DFT results

* CH3CHCH2 on the Al/Ru-terminated (110) surface of RuAl: rev-vdW-DF2 d(C_ads–Ru_surf), shortest 2.17 Å, d(C_ads–Al_surf), shortest 2.45 Å, d(H_ads–Ru_surf), shortest 1.99 Å, maximum C–H bond distance in the adsorbate 1.15 Å, longest C-C bond length in the adsorbate 1.51 Å
* CHOH adsorbed at Ru(0001) with 3.1 nm⁻² of pre-adsorbed Me-amd, 1.59 nm² cell, Me-amd: N,N'-dimethylacetamidinate: rev-vdW-DF2 (remark: an adsorbed state may be short-lived) d(C_ads–Ru_surf), shortest 2.03 Å, d(O_ads–Ru_surf), shortest 2.25 Å, intra-adsorbate C–H bond length 1.11 Å, intra-adsorbate C–O bond length 1.45 Å, intra-adsorbate O–H bond length 1.02 Å